Q: What does r²SCAN give for the (001) surface of YB2C2 in P4/mbm?
A: The work function is 3.29 eV.

Q: What does RPBE give for AlAg5 in P-62m, hexagonal?
A: The adsorption energy of H by RPBE is 0.14 eV.

Q: What does r²SCAN give for ReCd7Hg8Te8S8 in P1, triclinic?
A: The shear modulus is 13 GPa and the Young's modulus is 35 GPa.

Task: estimate the r²SCAN result for cobalt at an interstitial site (Co_i) in NiScP in Pnma, orthorhombic.
Answer: change of the cell's net moment with one Co atom added 0.85 μB

Task: estimate the r²SCAN+rVV10 result for MgCu2O3 in Pmmn, orthorhombic.
Answer: density 5.63 g/cm³, energy above competing phases 32 meV/atom and cohesive energy 4.62 eV/atom

Q: What does r²SCAN give for Ca4Pd3Cu in Pmm2?
A: The net moment is 0.00 μB per atom.

Q: What does DD-r²SCANH with spin-orbit coupling give for BaAsF10B in Pnma, orthorhombic?
A: The calculated band gap is 12.80 eV.

Task: estimate the HSE06 result for BaAu2GeSe4 in I222.
Answer: energy of formation -0.80 eV per atom

Task: estimate the r²SCAN result for Pt2CdSe3 in P-3m1, trigonal.
Answer: density 9.67 g/cm³, energy above competing phases 15 meV/atom, cohesive energy 3.84 eV/atom and states at Fermi level 0.11 per eV per atom

Q: What does r²SCAN give for Rh5Sc2SiB2 in P4/mbm, tetragonal?
A: The shear modulus is 109 GPa and the Young's modulus is 281 GPa.

Q: What does r²SCAN+rVV10 give for Cs3OI in P6_3/mmc, hexagonal?
A: The density is 4.62 g/cm³, the energy above competing phases is -63 meV/atom and the cohesive energy is 2.83 eV/atom.

Task: estimate the r²SCAN+U+rVV10 result for Sn2MnI6 in C2/m, monoclinic.
Answer: bulk modulus 20 GPa